InGaZnO<sub>4</sub> in the amorphous phase, In atom (bonded to 5 O; 3.17 Å from the defect) at an O vacancy holding one H (charge -1; as H on metal; the missing O was bonded to 1 In, 1 Ga and 1 Zn; nearest metals Zn at 2.0 Å, In at 2.1 Å, Ga at 2.2 Å, Ga at 2.6 Å and Ga at 2.9 Å) by HSE06 on r2SCAN geometries (remark: such values missed their lab check, which had only other elements; a learned potential made the glass; it may ionize in a larger cell; metals trap two of the electrons, and in HSE06 such forms are almost never as stable as charge +1) => indium-115 quadrupolar coupling C_Q 277 MHz
amorphous In-Ga-Zn oxide (In:Ga:Zn = 5:1:3), In atom (bonded to 5 O; 3.99 Å from the defect) at an O vacancy holding one H (charge +1; as H on metal; the missing O was bonded to 2 In, 1 Ga and 1 Zn; nearest metals In at 2.0 Å, In at 2.2 Å, Zn at 2.5 Å, Ga at 2.8 Å and Zn at 3.6 Å) by r²SCAN (remark: such values missed their lab check, which had only other elements; a learned potential made the glass; the structure isn't a minimum in HSE06) => indium-115 quadrupolar coupling C_Q -138 MHz, quadrupolar asymmetry parameter η<sub>Q</sub> 0.49
a-InGaZnO (In:Ga:Zn = 2:1:1), In atom (bonded to 5 O and 1 H; to 6 O without the defect; 2.07 Å from the defect) at an O vacancy holding two H (charge +2; as one H on metal and a hydroxyl; the missing O was bonded to 3 In and 1 Zn; nearest metals Zn at 1.8 Å, In at 2.1 Å, In at 2.4 Å, In at 2.4 Å and Ga at 3.8 Å) by LAK on r2SCAN geometries (remark: such values missed their lab check, which had only other elements; a learned potential made the glass) => indium-115 quadrupolar coupling C_Q 328 MHz
amorphous oxide of In and Ga in the atomic ratio 1:2, In atom (bonded to 5 O; 3.85 Å from the defect) at an O vacancy (charge +2; the missing O was bonded to 4 Ga; nearest metals Ga at 2.1 Å, Ga at 2.1 Å, Ga at 2.1 Å, Ga at 2.2 Å and Ga at 3.3 Å) by HSE06 on r2SCAN geometries (remark: such values missed their lab check, which had only other elements; a learned potential made the glass) => indium-115 quadrupolar coupling C_Q -223 MHz
amorphous In-Ga-Zn oxide (In:Ga:Zn = 4:1:1), In atom (with a share of the trapped electrons; neighbours O at 2.04, 2.14, 2.17 and 2.21 Å; nearest metal In at 3.14 Å; 1.96 Å from the defect) at an O vacancy (charge 0; the missing O was bonded to 4 In; nearest metals In at 1.6 Å, In at 2.0 Å, In at 2.2 Å, In at 2.6 Å and Ga at 3.7 Å) by r²SCAN (remark: such values missed their lab check, which had only other elements; a learned potential made the glass; it may ionize in a larger cell) => indium-115 quadrupolar coupling C_Q -287 MHz, quadrupolar asymmetry parameter η<sub>Q</sub> 0.03
a-InGaZnO (In:Ga:Zn = 4:2:3), In atom (bonded to 5 O at 1.99 to 2.31 Å), quenched, defect-free, sample ID 5 by LAK on r2SCAN geometries (remark: such values missed their lab check, which had only other elements; a learned potential made the glass) => indium-115 quadrupolar coupling C_Q -222 MHz
a-InGaZnO (In:Ga:Zn = 3:1:1), In atom (bonded to 6 O; to 5 O without the defect; 2.70 Å from the defect) at interstitial H (charge -1; as a hydroxyl; nearest metals In at 2.7 Å, In at 2.8 Å, In at 2.9 Å, In at 3.0 Å and Zn at 3.1 Å) by HSE06 on r2SCAN geometries (remark: such values missed their lab check, which had only other elements; a learned potential made the glass; metals trap two of the electrons, and in HSE06 such forms are almost never as stable as charge +1; includes a lasting rearrangement of the glass) => indium-115 quadrupolar coupling C_Q 207 MHz
In<sub>2</sub>O<sub>3</sub> in the amorphous phase, In atom (bonded to 6 O; 3.99 Å from the defect) at an O vacancy holding one H (charge +1; as H on metal; the missing O was bonded to 4 In; nearest metals In at 2.0 Å, In at 2.5 Å, In at 2.6 Å, In at 3.0 Å and In at 3.7 Å) by r²SCAN (remark: such values missed their lab check, which had only other elements; a learned potential made the glass) => indium-115 quadrupolar coupling C_Q -213 MHz, quadrupolar asymmetry parameter η<sub>Q</sub> 0.44
amorphous oxide of In and Zn in the atomic ratio 1:1, In atom (bonded to 6 O; 3.90 Å from the defect) at interstitial H (charge -1; as H on metal; nearest metals In at 1.8 Å, Zn at 2.3 Å, Zn at 2.7 Å, Zn at 2.9 Å and Zn at 3.0 Å) by r²SCAN (remark: such values missed their lab check, which had only other elements; a learned potential made the glass; usually not the lowest form at this charge; includes a lasting rearrangement of the glass) => indium-115 quadrupolar coupling C_Q -354 MHz, quadrupolar asymmetry parameter η<sub>Q</sub> 0.67
amorphous In-Ga-Zn oxide (In:Ga:Zn = 10:1:1), In atom (bonded to 6 O at 2.12 to 2.31 Å), defect-free, quenched sample 2 by HSE06 on r2SCAN geometries (remark: such values missed their lab check, which had only other elements; a learned potential made the glass) => indium-115 quadrupolar coupling C_Q 174 MHz